DFT results

Within PBEsol, BaCu$_{2}$InS$_{4}$ (I$\bar{4}$2m, No. 121) is found to have a wavenumber of the lowest-lying optical phonon at the Brillouin zone centre (negative if imaginary) of 62.85 cm⁻¹.
Within HISS, Bi2O2Se (I4/mmm) (+1% biaxial strain in the (100) plane) is found to have a wavenumber of the lowest-lying optical phonon at the Brillouin zone centre (negative if imaginary) of -36.60 cm⁻¹.
ordered PbSe$_{0.5}$Te$_{0.5}$ (P3m1, No. 156) (0.5 GPa) was studied in PET-MAD-S 1.6 (machine-learned potential), where its wavenumber of the lowest-lying optical phonon at the Brillouin zone centre (negative if imaginary) equals 17.08 cm⁻¹.
Within CHGNet 0.3.0 (machine-learned potential), PtAu$_{2}$ (P$\bar{3}$m1, No. 164) is found to have a wavenumber of the lowest-lying optical phonon at the Brillouin zone centre (negative if imaginary) of 22.56 cm⁻¹.
Within PET-OMat-S+D3(BJ) (machine-learned potential), InGaBP3 (P3m1) is found to have a wavenumber of the lowest-lying optical phonon at the Brillouin zone centre (negative if imaginary) of 41.89 cm⁻¹, an orientation-averaged phonon thermal conductivity at 300 K of 8.960 W/(m K), a phonon thermal conductivity perpendicular to the c-axis at 300 K of 9.639 W/(m K), a c-axis phonon thermal conductivity κ$_{ph}$ at T = 300 K of 7.602 W/(m K) and an orientation-averaged phonon thermal conductivity at 300 K for isotopically pure material of 9.052 W/(m K).
Within SevenNet-l3i5 (machine-learned potential), Ga$_{4}$NP$_{2}$Sb (R3m, No. 160) (in the unit cell of Ga$_{4}$NP$_{2}$As) is found to have a wavenumber of the lowest-lying optical phonon at the Brillouin zone centre (negative if imaginary) of 11.15 cm⁻¹.
Within BLYP+U, KTiF$_{5}$ (Immm, No. 71) (in the unit cell of KZrF$_{5}$) is found to have a wavenumber of the lowest-lying optical phonon at the Brillouin zone centre (negative if imaginary) of -242.9 cm⁻¹, an average high-frequency dielectric constant of 1.933 and a n$_{∞}$ (orientational average) of 1.391.
BaSrCa$_{2}$Sb$_{2}$O (I4mm, No. 107) (under biaxial strain of -3.6% in the (001) plane, other dimensions fixed) was studied in PBEsol, where its wavenumber of the lowest-lying optical phonon at the Brillouin zone centre (negative if imaginary) equals 64.90 cm⁻¹.